Computed values

Ba$_{4}$Ga$_{6}$Al$_{8}$SiGe [I$\bar{4}$2m, no. 121] by r2SCAN+D3(BJ) => ΔE$_{mix}$ vs. P$\bar{4}$m2 Ba$_{2}$Ga$_{3}$Al$_{4}$Ge and P$\bar{4}$m2 Ba$_{2}$Ga$_{3}$Al$_{4}$Si -0.421 meV/atom